DFT results

SrVO₃(001)/PbTiO₃(001)/SrRuO₃(001) stack, listed top to bottom, with both electrodes SrO-terminated and tetragonal P4mm PbTiO₃, short-circuited, 17 cation planes thick, ending in TiO2, cubic perovskite SrRuO3 and cubic perovskite SrVO3 strained to fit the film, abrupt single-domain model, polarized away from the top interface, reached by spontaneous reversal from the opposite polarity, at the interface that the polarization points away from by r2SCAN+rVV10 (remark: not checked against measurements) -> areal number density of film Ti to electrode Sr contacts 26.6 per nm², length of the shortest contact between titanium in the film and strontium in the electrode 3.38 Å, average Ti(film)–Sr(electrode) contact distance 3.38 Å, areal number density of film Pb to electrode Sr contacts 6.6 per nm², length of the shortest contact between lead in the film and strontium in the electrode 4.05 Å, average Pb(film)–Sr(electrode) contact distance 4.05 Å